## trigonal Al₃Cu₂RhHf₃ [P31m], silver-for-rhodium substitution, on 1 of 6 sublattice sites
r2SCAN meta-GGA results
lattice parameter a: 6.497 Å
lattice parameter c: 4.044 Å
average distance from the impurity site to the 9 nearest atoms: 2.701 Å
relative change in volume per atom: 0.429 %

## rhombohedral SnPbO₃ [R-3c], indium-for-tin substitution, on 1 of 6 sublattice sites
r2SCAN meta-GGA results
lattice parameter a: 5.795 Å
lattice parameter c: 14.07 Å
average distance from the impurity site to the 6 nearest atoms: 2.161 Å
relative change in volume per atom: 1.041 %

## trigonal Mo₂NbSe₂Te₄ [P3m1]
r2SCAN+rVV10 results
lattice parameter a: 3.514 Å
lattice parameter c: 21.19 Å

## rhombohedral Al₃GaAs₄ [R3m], (0001) biaxial strain ε = -2% (a {111} plane of the underlying cubic structure)
DFT (PBEsol) results
lattice parameter a: 3.934 Å
lattice parameter c: 39.75 Å

## monoclinic Al₂InAs₃ [Cc], boron-for-aluminum substitution (site 1 of 2), on 1 of 12 sublattice sites
r2SCAN meta-GGA results
lattice parameter a: 7.059 Å
unit-cell edge length b: 12.24 Å
lattice parameter c: 7.049 Å
average distance from the impurity site to the 4 nearest atoms: 2.169 Å
relative change in volume per atom: -2.516 %

## Co7B3 [P63mc], Mn substituting for Co (site 1 of 3), 1 in 28
r2SCAN meta-GGA results
lattice parameter a: 6.972 Å
lattice parameter c: 4.293 Å
average distance from the impurity site to the 3 nearest atoms: 2.090 Å
relative change in volume per atom: 0.471 %

## Sn₂La₂O₇ pyrochlore, yttrium-for-lanthanum substitution, on 1 of 8 sublattice sites
HSE06 hybrid DFT results
lattice parameter a: 10.66 Å
average distance from the impurity site to the 8 nearest atoms: 2.470 Å
relative change in volume per atom: -1.119 %

## akimotoite (MgSiO₃), arsenic-for-silicon substitution, on 1 of 8 sublattice sites
r2SCAN meta-GGA results
lattice parameter a: 4.787 Å
lattice parameter c: 13.60 Å
average distance from the impurity site to the 6 nearest atoms: 1.965 Å
relative change in volume per atom: 2.649 %

## LaPt2B2C [I4/mmm], N substituting for C, 1 in 5
r2SCAN meta-GGA results
lattice parameter a: 3.871 Å
lattice parameter c: 10.78 Å
average distance from the impurity site to the 2 nearest atoms: 1.431 Å
relative change in volume per atom: -0.387 %

## orthorhombic Pb₆SSe₃Te₂ [Pmm2]
r2SCAN meta-GGA results
lattice parameter a: 4.415 Å
unit-cell edge length b: 6.303 Å
lattice parameter c: 13.32 Å

## Y4Ag2InGa [R-3m]
r2SCAN meta-GGA results
lattice parameter a: 5.171 Å
lattice parameter c: 25.28 Å
theoretical density: 6.433 g/cc
average nearest-neighbor distance: 3.106 Å
shortest nearest-neighbor distance: 3.057 Å

## cubic GaCoMn₂ [F-43m], lithium-for-gallium substitution, on 1 of 8 sublattice sites
r2SCAN meta-GGA results
lattice parameter a: 5.872 Å
average distance from the impurity site to the 8 nearest atoms: 2.502 Å
relative change in volume per atom: -1.048 %

## trigonal AlMn₈Ti₃ [P3m1], zirconium-for-titanium substitution (next to 3 Al, 12 Mn and 1 Ti), on 1 of 9 sublattice sites
r2SCAN meta-GGA results
lattice parameter a: 4.697 Å
lattice parameter c: 7.756 Å
average distance from the impurity site to the 16 nearest atoms: 2.833 Å
relative change in volume per atom: 1.239 %

## Sr3Al2Ge4 [C2/m]
r2SCAN meta-GGA results
lattice parameter a: 12.75 Å
unit-cell edge length b: 4.174 Å
lattice parameter c: 8.884 Å

## monoclinic Al₃Ga₃ScN₇ [Cm]
r2SCAN meta-GGA results
lattice parameter a: 10.55 Å
unit-cell edge length b: 3.177 Å
lattice parameter c: 9.556 Å
theoretical density: 4.512 g/cc
average nearest-neighbor distance: 1.916 Å
lattice angle β of the conventional cell: 95.47 °

## rhombohedral Sc₂MgGeO₆ [R3], antimony-for-germanium substitution, x_Sb = 25%
HSE06 hybrid DFT results
lattice parameter a: 5.219 Å
lattice parameter c: 13.86 Å
average distance from the impurity site to the 6 nearest atoms: 2.104 Å
relative change in volume per atom: 3.068 %

## tetragonal PdLa₂O₂ [I4/mmm]
DFT (PBEsol) results
lattice parameter a: 3.948 Å
lattice parameter c: 12.75 Å

## orthorhombic SnSrO₃ [Cmcm], bismuth-for-tin substitution, on 1 of 6 sublattice sites
r2SCAN meta-GGA results
lattice parameter a: 3.227 Å
unit-cell edge length b: 10.83 Å
lattice parameter c: 7.774 Å
average distance from the impurity site to the 6 nearest atoms: 2.239 Å
relative change in volume per atom: 2.632 %

## orthorhombic GaPt₃La₂Si₄ [C222], barium-for-lanthanum substitution, on 1 of 6 sublattice sites
r2SCAN meta-GGA results
lattice parameter a: 6.092 Å
unit-cell edge length b: 6.102 Å
lattice parameter c: 10.02 Å
average distance from the impurity site to the 16 nearest atoms: 3.328 Å
relative change in volume per atom: 1.218 %

## tetragonal OsCs₂O₂F₄ [I4/mmm], sulfur-for-oxygen substitution, on 1 of 8 sublattice sites
r2SCAN meta-GGA results
lattice parameter a: 6.659 Å
lattice parameter c: 8.520 Å
⟨dNN⟩ at the dopant site: 2.157 Å
relative change in volume per atom: 1.272 %

## rhombohedral TiMgN₂ [R-3m]
r2SCAN meta-GGA results
lattice parameter a: 3.010 Å
lattice parameter c: 14.94 Å
theoretical density: 4.257 g/cc
average nearest-neighbor distance: 2.110 Å
shortest nearest-neighbor distance: 2.080 Å

## wurtz-stannite ZnAg₂SiS₄
HSE06 hybrid DFT results
lattice parameter a: 7.384 Å
unit-cell edge length b: 7.069 Å
lattice parameter c: 6.464 Å
theoretical density: 4.306 g/cc
average nearest-neighbor distance: 2.258 Å
shortest nearest-neighbor distance: 2.121 Å
measured: ZnAg2SiS4 (monoclinic, Pc): density = 4.366 g/cm³ (calculated from X-ray cell)

## InGa2As3 [C2221], Mg substituting for In, 1 in 4
r2SCAN meta-GGA results
lattice parameter a: 5.810 Å
unit-cell edge length b: 17.40 Å
lattice parameter c: 5.787 Å
average distance from the impurity site to the 4 nearest atoms: 2.570 Å
relative change in volume per atom: -0.635 %

## triclinic Ga₃In₄As₃Sb₄ [P1], tellurium-for-arsenic substitution (next to 4 In), on 1 of 6 sublattice sites
r2SCAN meta-GGA results
lattice parameter a: 4.424 Å
unit-cell edge length b: 9.885 Å
lattice parameter c: 10.80 Å
average distance from the impurity site to the 4 nearest atoms: 2.913 Å
relative change in volume per atom: 2.970 %